{"compound": "K2VAs2", "space_group": "Ibam", "system": "at 600 K", "method": "r2SCAN+rVV10", "median heat-carrier speed in the least thermally conductive direction [km/s]": 1.2, "median lifetime of heat-carrying phonons along the direction of lowest thermal conductivity [ps]": 2.7}
{"compound": "SrSbO2F", "space_group": "P21/m", "system": "T = 300 K", "method": "r²SCAN", "median heat-carrier speed in the least thermally conductive direction [km/s]": 1.3, "median lifetime of heat-carrying phonons along the direction of lowest thermal conductivity [ps]": 13}
{"compound": "TiBr2", "space_group": "P-3m1", "system": "at 300 K", "method": "r2SCAN+U+rVV10", "median heat-carrier speed in the most thermally conductive direction [km/s]": 1.6, "median heat-carrier lifetime in the most thermally conductive direction [ps]": 12}
{"compound": "Zr4SrN6", "space_group": "Cmcm", "system": "T = 600 K", "method": "r²SCAN", "median heat-carrier speed in the most thermally conductive direction [km/s]": 2.7, "median heat-carrier lifetime in the most thermally conductive direction [ps]": 2.3}
{"compound": "dibismuth tritelluride (Bi2Te3)", "space_group": "P-3m1", "system": "T = 300 K", "method": "r2SCAN+rVV10", "median heat-carrier speed in the most thermally conductive direction [km/s]": 1.0, "median heat-carrier lifetime in the most thermally conductive direction [ps]": 26}
{"compound": "ordered TiGe1.5Si0.5", "space_group": "Pmma", "system": "T = 600 K", "method": "r²SCAN", "median heat-carrier speed in the most thermally conductive direction [km/s]": 2.4, "median heat-carrier lifetime in the most thermally conductive direction [ps]": 4.0}
{"compound": "Al2CaSe4", "space_group": "Cccm", "system": "T = 300 K", "method": "r2SCAN+rVV10", "median heat-carrier speed in the most thermally conductive direction [km/s]": 1.8, "median heat-carrier lifetime in the most thermally conductive direction [ps]": 6.2}
{"compound": "WMo3Te2Se2S4", "space_group": "P3m1", "system": "at 300 K", "method": "r2SCAN+rVV10", "median heat-carrier speed in the least thermally conductive direction [km/s]": 1.3, "median lifetime of heat-carrying phonons along the direction of lowest thermal conductivity [ps]": 110}